DFT results

Within r2SCAN meta-GGA, Ti6Sn2N (Fm-3m) is found to have a Re(ε) at 633 nm of 0.85 and an optical dielectric constant (imaginary part, 633 nm) of 21.